DFT results

At the DFT-r2SCAN level, tetragonal HfNi2Si2 (I4/mmm) shows a density ρ of 8.77 g/cc, an energy relative to competing phases of -7 meV per atom, an atomization energy per atom of 5.78 eV/atom and a density of states at the Fermi energy of 0.47 per eV per atom.
According to r²SCAN+rVV10, GdZnAl (P63/mmc) has a density ρ of 6.66 g/cc, an energy relative to competing phases of 16 meV per atom, an atomization energy per atom of 3.71 eV/atom and a density of states at the Fermi energy of 0.43 per eV per atom.
At the r²SCAN+U+rVV10 level, monoclinic As2CuO6 (C2/m) shows a density ρ of 5.83 g/cc and an energy relative to competing phases of -39 meV per atom.
At the DFT-r2SCAN level, Cr3Pt12Al (P4/mmm) shows a density ρ of 17.73 g/cc, an energy relative to competing phases of 6 meV per atom, an atomization energy per atom of 5.57 eV/atom and a density of states at the Fermi energy of 1.24 per eV per atom.